Simulation summary

Crystal  Symmetry  Case  Method  Remark  Result
amorphous In-Ga-Zn oxide (In:Ga:Zn = 4:1:1)  -  In atom (bonded to 6 O at 2.08 to 2.23 Å), defect-free, quenched sample 5  HSE06 on r2SCAN geometries  such values missed their lab check, which had only other elements; a learned potential made the glass  indium-115 quadrupolar coupling C_Q 189 MHz
monoclinic hafnium(IV) oxide  -  vacant Hf site neighboring a H interstitial, total spin moment of 0 μB in the -1 charge state and 1 μB in the -2 charge state, with a metastable structure in the -2 charge state  DD-r2SCAN  one charge is never the lowest (negative U)  trap level E_t − E_v (-/2-) 2.27 eV; trap depth E_c − E_t (-/2-) 4.31 eV
α-quartz silicon(IV) oxide  P3₂21  Al substitutional on Si neighboring a Ga substitutional on Si, charge -1, spin 1/2, about C1 symmetry, nucleus: O with 1 Si at 1.58 Å and 1 Al at 1.71 Å, 2.71 Å from the atom with the most spin  PBEsol on HSE06 geometries  -  isotropic hyperfine parameter a for ¹⁷O -6.98 MHz; axial component of the ¹⁷O hyperfine tensor, (A∥ − A_iso)/2 -14.7 MHz; nuclear quadrupole coupling constant of ¹⁷O -2.79 MHz; local spin population from Voronoi analysis 0.092 electrons
hafnium(IV) carbide  Fm3̄m  tensile loading in the [100] direction, uniaxial stress state  r2SCAN meta-GGA  past the first instability in r2SCAN  true stress at 25% tensile strain 33.5 GPa
I-transfer step from adsorbed CH₃I to the Pt(111) surface, CH₃I* → CH₃* + I*  -  -  harmonic transition-state theory on optB88-vdW//rev-vdW-DF2  the same calculation in rev-vdW-DF2 missed its lab check on barriers  decadic logarithm of the forward rate coefficient in s⁻¹ at 200 °C 6.1; decadic logarithm of the forward rate coefficient in s⁻¹ at 300 °C 7.3; decadic logarithm of the forward rate coefficient in s⁻¹ at 400 °C 8.1; log10 of the reverse reaction rate per site in s⁻¹ at unit coverages and 300 °C -3.1; log10 of the reaction probability per gas-surface collision at 300 °C -0.1
parallel bilayer of GaSe-type GaTe sliding from AbbA BccB to AbbA CaaC stacking  -  stacking written from the bottom layer up, anion sites capitalized  rev-vdW-DF2  the same calculation in r2SCAN+rVV10 missed its lab check; sensitive to the choice of valence shells  Frenkel–Kontorova width of a shear-type domain wall 3.83 nm
normal Ga–O bond near the Al₂SiO₅/GaN interface on the (0001) face  -  0.1 Å into the amorphous Al2SiO5 from interface 1, the Ga face, (0001), of GaN against Al2SiO5, total charge 0, reaction: Ga-O + H2 → Ga-H + H-O  HISS  one path at one site in one model; not checked against measurements  energy of the initial state with respect to the neutral site plus free H₂ 0.85 eV; energy at the top of the minimum-energy path relative to the unreacted neutral site and isolated H₂ 2.06 eV
wurtzite AlN  P63mc  Hf on Al's site next to interstitial H, charge -1, spin 1/2, about C1 symmetry, nucleus: Al with 4 N at 1.87 to 1.90 Å, 5.38 Å from the atom with the most spin  r2SCAN on HSE06 geometries  the isotropic part lacks core polarization  ²⁷Al isotropic hyperfine coupling constant 33.5 MHz; b(²⁷Al) = (A_∥ − A_iso)/2 1.28 MHz
amorphous In-Ga oxide (In:Ga = 1:5)  -  O atom (of a hydroxyl; neighbours Ga at 1.88 Å (which has 5 O), Ga at 1.95 Å (4 O); H at 0.993 Å; 0.99 Å from the defect) at an O vacancy with two H 4.0 and 5.8 Å away (charge +2; as one H on metal and a hydroxyl; the missing O was bonded to 3 Ga; the metals nearest to the vacant site are Ga at 2.1 Å, Ga at 2.2 Å, Ga at 2.6 Å, Ga at 2.8 Å and Ga at 3.0 Å)  r2SCAN ΔSCF  a learned potential made the glass; includes a lasting rearrangement of the glass; without the cell's charged background, about 0.2 eV higher per unit of positive charge  ΔBE(O 1s) relative to the O mean in the defect-free film 0.94 eV
metallic silver  -  Va_Ag-mediated Cr_Ag diffusion, path: the lowest for long-range travel  GGA-PBEsol  -  migration energy ΔE_m 0.81 eV
Si(110)–SiO₂ interface  -  O atom (bonded to 2 Si at 1.61 to 1.65 Å with an angle of 153°; 3.2 Å from the defect's centre; 0.4 Å into the amorphous SiO2 from the interface) at interstitial O (charge 0; 0.3 Å into the Si from the interface) in a stack  r2SCAN ΔSCF on HSE06 geometries  atoms' shifts narrowly missed their lab check; one small model of the interface  E_B(O 1s, with defect) − E_B(O 1s, same atom without defect) -0.01 eV
interstitial H near the interface of Al2O3 on 4H-SiC(0001)  -  2.4 Å into the amorphous Al2O3 from interface 2, the C face, (000-1), of 4H-SiC against Al2O3, bonded to 1 O at charge +1, bonded to 2 Al at charge -1, Fermi level at the VBM of 4H-SiC, against H2 molecules  HSE06 hybrid DFT  one site in one model; the H stays a proton, with its electrons on the stack's own atoms; not checked against measurements  formation energy (q = 0) 2.43 eV
[Cu(NH₃)₂(H₂O)₄]³⁺ in aqueous solution  -  octahedral, spin multiplicity 3  B3LYP-D4/C-PCM with 12 explicit outer waters  -  Cu–NH₃ distance (mean) 2.041 Å; mean Cu–O(H2O) bond length 2.028 Å; total number of HBs donated to the outer solvating waters 12; number of H-bonds accepted from outer-shell waters 1
Zn diffusion along the coincidence interface of Cu(111) with Ru(0001)  -  matched at 13:12 surface cells, rotated by 16.1°, Ru strained by -2.7% and -2.7%  r2SCAN meta-GGA  this method missed its lab check; an idealized interface  Arrhenius activation energy for diffusion along [1̄01], including any point-defect formation term 1.56 eV; Arrhenius activation energy for diffusion along [12̄1], including any point-defect formation term 1.56 eV; activation energy difference relative to bulk diffusion, along the easiest direction -0.35 eV; Q_gb,min − Q_bulk + E_seg -0.48 eV
monoclinic gallium sesquioxide  -  F substitutional on O neighboring a Li substitutional on Ga, charge state 0, S = 1/2, at the Ga site coordinated by 4 O (mean bond length 1.84 Å) and the O site coordinated by 3 Ga (mean bond length 1.91 Å), approximately C1 symmetry  DD-PBE0 on HSE06 geometries  -  sum of F atomic spin populations 0.00 electrons; sum of Ga atomic spin populations -0.02 electrons; sum of Li atomic spin populations 0.00 electrons; sum of O atomic spin populations 1.02 electrons
amorphous In-Ga-Zn-O (In:Ga:Zn = 3:1:1)  -  Zn atom (neighbours O at 2.04, 2.05, 2.05 and 2.27 Å; H at 1.92 Å; nearest metal In at 3.13 Å; 1.92 Å from the defect) at interstitial H (charge -1; as H on metal; nearest metals Zn at 1.9 Å, In at 1.9 Å, In at 2.1 Å, In at 3.1 Å and In at 3.2 Å)  r2SCAN meta-GGA  not checked against measurements; a learned potential made the glass; usually not the lowest form at this charge; includes a lasting rearrangement of the glass; without the cell's charged background, about 0.2 eV higher per unit of positive charge; with the core hole its sign may differ  initial-state Zn 1s binding energy relative to the average for zinc in the defect-free film 0.41 eV; initial-state contribution to the Zn 1s binding energy shift, referenced to the same atom with no defect present 0.36 eV